{"compound": "cubic Nb6InSn", "space_group": "Pm-3", "system": "-1% uniaxial strain along [001]", "method": "hybrid DFT (HSE06)", "density of electronic states g(E) within roughly 0.2 eV on either side of the Fermi level [states/eV per atom]": 1.131}
{"compound": "VFe4AlPb2", "space_group": "R-3m", "method": "DFT-PBEsol", "density of electronic states g(E) within roughly 0.2 eV on either side of the Fermi level [states/eV per atom]": 0.696, "G_VRH [GPa]": 70.05, "aggregate Young's modulus Y (VRH) [GPa]": 186.9, "elastic stiffness constant C11 [GPa]": 286.2, "elastic stiffness constant C12 [GPa]": 138.8, "elastic stiffness constant C13 [GPa]": 145.6}
{"compound": "Ti2Ag", "space_group": "I4/mmm", "system": "-0.5% uniaxial strain along [001]", "method": "hybrid DFT (HSE06)", "density of electronic states g(E) within roughly 0.2 eV on either side of the Fermi level [states/eV per atom]": 0.373, "average v_F [10⁵ m/s]": 5.332, "ΔE vs. the undeformed cell [meV/atom]": 0.111, "applied uniaxial stress (σ > 0 for tension) [GPa]": -0.236}
{"compound": "trigonal TiPtSSe3", "space_group": "P3m1", "method": "rVV10", "density of electronic states g(E) within roughly 0.2 eV on either side of the Fermi level [states/eV per atom]": 0.370, "G_VRH [GPa]": 23.60, "aggregate Young's modulus Y (VRH) [GPa]": 59.81, "elastic stiffness constant C11 [GPa]": 123.2, "elastic stiffness constant C12 [GPa]": 39.07, "elastic stiffness constant C13 [GPa]": 22.89}
{"compound": "cubic NiAgAl2", "space_group": "Fm-3m", "method": "HSE12s", "density of electronic states g(E) within roughly 0.2 eV on either side of the Fermi level [states/eV per atom]": 0.178, "average v_F [10⁵ m/s]": 14.01, "G_VRH [GPa]": 43.82, "aggregate Young's modulus Y (VRH) [GPa]": 118.6, "elastic stiffness constant C11 [GPa]": 161.4, "elastic stiffness constant C12 [GPa]": 121.7}
{"compound": "HfTiSe2Te2", "space_group": "P2/m", "method": "DFT (LDA)", "density of electronic states g(E) within roughly 0.2 eV on either side of the Fermi level [states/eV per atom]": 0.307}
{"compound": "C54 TiSi2", "space_group": "Fddd", "method": "DFT-PBEsol", "density of electronic states g(E) within roughly 0.2 eV on either side of the Fermi level [states/eV per atom]": 0.367}
{"compound": "orthorhombic W2IrPt", "space_group": "Cmmm", "method": "BEEF-vdW", "density of electronic states g(E) within roughly 0.2 eV on either side of the Fermi level [states/eV per atom]": 0.610, "Drude ħω_p (rms average over x, y and z) [eV]": 6.042, "product of resistivity and electron mean free path, averaged over directions [10⁻¹⁶ Ω m²]": 9.117}
{"compound": "cubic NbC", "method": "vdW-DF3-opt1", "density of electronic states g(E) within roughly 0.2 eV on either side of the Fermi level [states/eV per atom]": 0.368, "average v_F [10⁵ m/s]": 8.018}
{"compound": "trigonal HfZr3Sn2N2", "space_group": "P3m1", "method": "vdW-DF-cx", "density of electronic states g(E) within roughly 0.2 eV on either side of the Fermi level [states/eV per atom]": 0.420}
{"compound": "rhombohedral In4BP5", "space_group": "R3m", "system": "on the lattice of Ga4BP5", "method": "DFT (LDA)", "density of electronic states g(E) within roughly 0.2 eV on either side of the Fermi level [states/eV per atom]": 0.070}
{"compound": "Ti3VCN", "space_group": "Imm2", "method": "HISS", "density of electronic states g(E) within roughly 0.2 eV on either side of the Fermi level [states/eV per atom]": 0.272}
{"compound": "hexagonal YCuAl", "space_group": "P-62m", "method": "DFT (r2SCAN)", "density of electronic states g(E) within roughly 0.2 eV on either side of the Fermi level [states/eV per atom]": 0.468}
{"compound": "tetragonal WCoCuAl", "space_group": "P4mm", "method": "hybrid DFT (HSE06)", "density of electronic states g(E) within roughly 0.2 eV on either side of the Fermi level [states/eV per atom]": 0.321, "average v_F [10⁵ m/s]": 5.884}
{"compound": "trigonal Zr2S3Te", "space_group": "P3m1", "method": "MGGAC", "density of electronic states g(E) within roughly 0.2 eV on either side of the Fermi level [states/eV per atom]": 0.170}
{"compound": "WVSe2Te2", "space_group": "P3m1", "method": "DFT-PBEsol", "density of electronic states g(E) within roughly 0.2 eV on either side of the Fermi level [states/eV per atom]": 0.201, "spin polarization near E_F [%]": -48.64, "maximum local spin moment [Bohr magnetons]": 1.031}
{"compound": "D022 VAl3", "space_group": "I4/mmm", "system": "+2.25% shear strain between [100] and [001]", "method": "TM", "density of electronic states g(E) within roughly 0.2 eV on either side of the Fermi level [states/eV per atom]": 0.235, "average v_F [10⁵ m/s]": 1.995, "ΔE vs. the undeformed cell [meV/atom]": 2.797, "shear stress σ_s [GPa]": 2.446}
{"compound": "WTlOBr4", "space_group": "C2/m", "system": "+1.6% biaxial strain in the (100) plane", "method": "v2-sregTM", "density of electronic states g(E) within roughly 0.2 eV on either side of the Fermi level [states/eV per atom]": 0.896}
{"compound": "LaZrPd2Ge2", "space_group": "P-3m1", "system": "on the lattice of LaZrNi2Ge2", "method": "DFT-PBEsol", "density of electronic states g(E) within roughly 0.2 eV on either side of the Fermi level [states/eV per atom]": 0.483}
{"compound": "trigonal Pd2AuSn2", "space_group": "P-3m1", "method": "DFT (r2SCAN)", "density of electronic states g(E) within roughly 0.2 eV on either side of the Fermi level [states/eV per atom]": 0.289}
{"compound": "tetragonal Mg2WAu3", "space_group": "P4/mmm", "method": "r²SCAN+D3(BJ)", "density of electronic states g(E) within roughly 0.2 eV on either side of the Fermi level [states/eV per atom]": 0.410}
{"compound": "orthorhombic La3In2", "space_group": "Immm", "system": "-2.4% biaxial strain in the (010) plane", "method": "BLYP", "remark": "doubtful: it relaxed to a cell whose proportions differ from the given one's by over 8%", "density of electronic states g(E) within roughly 0.2 eV on either side of the Fermi level [states/eV per atom]": 1.157, "ΔE vs. the undeformed cell [meV/atom]": 7.579, "half-trace of the in-plane stress tensor (compression negative) [GPa]": -1.481}
{"compound": "tetragonal Lu2ZrRh", "space_group": "P4/mmm", "method": "DFT (r2SCAN)", "density of electronic states g(E) within roughly 0.2 eV on either side of the Fermi level [states/eV per atom]": 0.971, "average v_F [10⁵ m/s]": 2.990}
{"compound": "Ba2Zn4AlGaGe2", "space_group": "Amm2", "method": "BEEF-vdW", "density of electronic states g(E) within roughly 0.2 eV on either side of the Fermi level [states/eV per atom]": 0.374}
{"compound": "rhombohedral Ru2CoAl4", "space_group": "R-3m", "system": "+1% uniaxial strain along [11-20]", "method": "r²SCAN+SOC", "density of electronic states g(E) within roughly 0.2 eV on either side of the Fermi level [states/eV per atom]": 0.491}
{"compound": "AuAlS2", "space_group": "I4/mcm", "system": "on the lattice of InAlS2", "method": "WC", "density of electronic states g(E) within roughly 0.2 eV on either side of the Fermi level [states/eV per atom]": 0.237}
{"compound": "cubic NbAl", "space_group": "P213", "method": "WC", "density of electronic states g(E) within roughly 0.2 eV on either side of the Fermi level [states/eV per atom]": 0.849}
{"compound": "cubic Al3Au4Sn", "space_group": "Im-3m", "method": "hybrid DFT (HSE06)", "density of electronic states g(E) within roughly 0.2 eV on either side of the Fermi level [states/eV per atom]": 0.369}
{"compound": "orthorhombic CaScZn4", "space_group": "Pmmm", "system": "-2% biaxial strain in the (001) plane", "method": "hybrid DFT (HSE06)", "density of electronic states g(E) within roughly 0.2 eV on either side of the Fermi level [states/eV per atom]": 0.402, "ΔE vs. the undeformed cell [meV/atom]": 6.135, "half-trace of the in-plane stress tensor (compression negative) [GPa]": -2.667}
{"compound": "Zr2AgZn6", "space_group": "P6/mmm", "method": "SG4", "density of electronic states g(E) within roughly 0.2 eV on either side of the Fermi level [states/eV per atom]": 0.473}
{"compound": "tetragonal ZnFeSe2", "space_group": "P-4m2", "method": "LDA+SOC", "remark": "not the ground state", "density of electronic states g(E) within roughly 0.2 eV on either side of the Fermi level [states/eV per atom]": 1.039, "maximum local spin moment [Bohr magnetons]": 3.161, "maximum absolute m_orb over all atomic sites [Bohr magnetons]": 0.128}
{"compound": "tetragonal MgCuIn", "space_group": "I4mm", "method": "DFT (LDA)", "density of electronic states g(E) within roughly 0.2 eV on either side of the Fermi level [states/eV per atom]": 0.275}